{"compound": "Tutton salt Rb2Mn(SO4)2·6H2O", "method": "r²SCAN+U", "band gap pressure coefficient [meV/GPa]": 4.0, "calculated band-gap deformation potential dE_g/d ln V [eV]": -0.10, "calculated rate of change of the minimum vertical gap with the natural logarithm of volume [eV]": -0.18, "d ln M/d ln V": 0.00, "K [GPa]": 24.8}
{"compound": "Sr2GaSbS5", "space_group": "Cmc21", "method": "r²SCAN", "band gap pressure coefficient [meV/GPa]": -31.3, "calculated band-gap deformation potential dE_g/d ln V [eV]": 1.47, "calculated rate of change of the minimum vertical gap with the natural logarithm of volume [eV]": 0.44, "K [GPa]": 47.0}
{"compound": "C7H10CoN2O11", "space_group": "P-1, triclinic", "method": "r²SCAN+U+rVV10", "band gap pressure coefficient [meV/GPa]": -94.6, "calculated band-gap deformation potential dE_g/d ln V [eV]": 2.23, "calculated rate of change of the minimum vertical gap with the natural logarithm of volume [eV]": 2.32, "d ln M/d ln V": -0.01, "K [GPa]": 23.5}
{"compound": "NaBa4B10O18ClF2", "space_group": "P2_1/c, monoclinic", "method": "r²SCAN", "band gap pressure coefficient [meV/GPa]": 53.4, "calculated band-gap deformation potential dE_g/d ln V [eV]": -4.15, "calculated rate of change of the minimum vertical gap with the natural logarithm of volume [eV]": -4.15, "K [GPa]": 77.7}
{"compound": "Cu2ZrSe3 (copper zirconium selenide)", "space_group": "C2/m, monoclinic", "method": "r²SCAN", "band gap pressure coefficient [meV/GPa]": -43.6, "calculated band-gap deformation potential dE_g/d ln V [eV]": 2.11, "calculated rate of change of the minimum vertical gap with the natural logarithm of volume [eV]": 0.93, "K [GPa]": 48.5}
{"compound": "PrNb3O9 (praseodymium niobium oxide)", "space_group": "P2_1/c, monoclinic", "method": "r²SCAN", "remark": "4f levels left out", "band gap pressure coefficient [meV/GPa]": 20.5, "calculated band-gap deformation potential dE_g/d ln V [eV]": -2.67, "calculated rate of change of the minimum vertical gap with the natural logarithm of volume [eV]": -2.77, "K [GPa]": 130}
{"compound": "IrTe6Br3", "space_group": "R-3c, rhombohedral", "method": "r²SCAN+rVV10", "band gap pressure coefficient [meV/GPa]": -52.8, "calculated band-gap deformation potential dE_g/d ln V [eV]": 1.23, "calculated rate of change of the minimum vertical gap with the natural logarithm of volume [eV]": 0.42, "K [GPa]": 23.3}
{"compound": "SrTiF5 (strontium titanium fluoride)", "space_group": "C2/c, monoclinic", "method": "r²SCAN+U", "band gap pressure coefficient [meV/GPa]": -16.6, "calculated band-gap deformation potential dE_g/d ln V [eV]": 0.83, "calculated rate of change of the minimum vertical gap with the natural logarithm of volume [eV]": 0.77, "d ln M/d ln V": 0.08, "K [GPa]": 50.3}
{"compound": "Zn3V9O16 (zinc vanadium oxide)", "space_group": "C2, monoclinic", "method": "r²SCAN+U", "band gap pressure coefficient [meV/GPa]": -0.6, "calculated band-gap deformation potential dE_g/d ln V [eV]": 0.12, "calculated rate of change of the minimum vertical gap with the natural logarithm of volume [eV]": 0.30, "d ln M/d ln V": 0.26, "K [GPa]": 190}
{"compound": "C11H12O5S", "space_group": "P-1, triclinic", "method": "r²SCAN+rVV10", "band gap pressure coefficient [meV/GPa]": -70.2, "calculated band-gap deformation potential dE_g/d ln V [eV]": 0.94, "calculated rate of change of the minimum vertical gap with the natural logarithm of volume [eV]": 0.75, "K [GPa]": 13.4}
{"compound": "Ca3(BH4)3(BO3)", "space_group": "Cmc21", "method": "r²SCAN", "band gap pressure coefficient [meV/GPa]": 37.9, "calculated band-gap deformation potential dE_g/d ln V [eV]": -1.89, "calculated rate of change of the minimum vertical gap with the natural logarithm of volume [eV]": -1.89, "K [GPa]": 49.8}
{"compound": "BAsSe4", "space_group": "I-4, tetragonal", "method": "r²SCAN+rVV10", "band gap pressure coefficient [meV/GPa]": -90.2, "calculated band-gap deformation potential dE_g/d ln V [eV]": 2.59, "calculated rate of change of the minimum vertical gap with the natural logarithm of volume [eV]": -0.28, "K [GPa]": 28.8}
{"compound": "AgCd2AlTe4 (silver cadmium aluminum telluride)", "space_group": "I-42m, tetragonal", "method": "r²SCAN+rVV10", "band gap pressure coefficient [meV/GPa]": 79.8, "calculated band-gap deformation potential dE_g/d ln V [eV]": -3.66, "calculated rate of change of the minimum vertical gap with the natural logarithm of volume [eV]": -3.66, "K [GPa]": 45.9}
{"compound": "BaCrF6 (barium chromium fluoride)", "space_group": "C2/m, monoclinic", "method": "r²SCAN+U", "band gap pressure coefficient [meV/GPa]": -10.1, "calculated band-gap deformation potential dE_g/d ln V [eV]": 0.60, "calculated rate of change of the minimum vertical gap with the natural logarithm of volume [eV]": 0.60, "d ln M/d ln V": 0.08, "K [GPa]": 59.1}
{"compound": "Sr3CoRuO6 (strontium cobalt ruthenium oxide)", "space_group": "C2/c, monoclinic", "method": "r²SCAN+U", "band gap pressure coefficient [meV/GPa]": -14.3, "calculated band-gap deformation potential dE_g/d ln V [eV]": 1.62, "calculated rate of change of the minimum vertical gap with the natural logarithm of volume [eV]": 1.81, "d ln M/d ln V": 0.03, "K [GPa]": 113}
{"compound": "C8H7BaNO5", "space_group": "P-1, triclinic", "method": "r²SCAN+rVV10", "band gap pressure coefficient [meV/GPa]": -90.8, "calculated band-gap deformation potential dE_g/d ln V [eV]": 2.22, "calculated rate of change of the minimum vertical gap with the natural logarithm of volume [eV]": 1.42, "K [GPa]": 24.4}
{"compound": "SrFeTeO6", "space_group": "C2, monoclinic", "method": "r²SCAN+U", "band gap pressure coefficient [meV/GPa]": 6.8, "calculated band-gap deformation potential dE_g/d ln V [eV]": -0.62, "calculated rate of change of the minimum vertical gap with the natural logarithm of volume [eV]": -0.53, "d ln M/d ln V": 0.16, "K [GPa]": 91.9}
{"compound": "CuC4N10H10Br2", "space_group": "P-1, triclinic", "method": "r²SCAN+rVV10", "band gap pressure coefficient [meV/GPa]": 6.6, "calculated band-gap deformation potential dE_g/d ln V [eV]": -0.12, "calculated rate of change of the minimum vertical gap with the natural logarithm of volume [eV]": 1.74, "K [GPa]": 17.8}
{"compound": "K3NaMo2O8 (potassium sodium molybdenum oxide)", "space_group": "C2/c, monoclinic", "method": "r²SCAN", "band gap pressure coefficient [meV/GPa]": -34.2, "calculated band-gap deformation potential dE_g/d ln V [eV]": 1.02, "calculated rate of change of the minimum vertical gap with the natural logarithm of volume [eV]": 0.62, "K [GPa]": 29.8}
{"compound": "BaSrNb4O12", "space_group": "P4/mmm", "method": "r²SCAN", "band gap pressure coefficient [meV/GPa]": 11.2, "calculated band-gap deformation potential dE_g/d ln V [eV]": -2.27, "K [GPa]": 203}
{"compound": "AuAlTe2 (gold aluminum telluride)", "space_group": "Ibam, orthorhombic", "method": "r²SCAN+rVV10", "band gap pressure coefficient [meV/GPa]": -231, "calculated band-gap deformation potential dE_g/d ln V [eV]": 4.66, "calculated rate of change of the minimum vertical gap with the natural logarithm of volume [eV]": 4.66, "K [GPa]": 20.2}
{"compound": "BiTa2O6F", "space_group": "Imma, orthorhombic", "method": "r²SCAN", "band gap pressure coefficient [meV/GPa]": 21.1, "calculated band-gap deformation potential dE_g/d ln V [eV]": -3.03, "calculated rate of change of the minimum vertical gap with the natural logarithm of volume [eV]": -2.82, "K [GPa]": 144}
{"compound": "Ni(N2H4)3(NO3)2", "space_group": "P-3c1", "method": "r²SCAN+rVV10", "band gap pressure coefficient [meV/GPa]": -171, "calculated band-gap deformation potential dE_g/d ln V [eV]": 7.45, "calculated rate of change of the minimum vertical gap with the natural logarithm of volume [eV]": 7.56, "d ln M/d ln V": -0.03, "K [GPa]": 43.7}
{"compound": "Ba6As3P", "space_group": "P21/c", "method": "r²SCAN+rVV10", "band gap pressure coefficient [meV/GPa]": 6.2, "calculated band-gap deformation potential dE_g/d ln V [eV]": -0.17, "calculated rate of change of the minimum vertical gap with the natural logarithm of volume [eV]": -0.17, "K [GPa]": 26.6}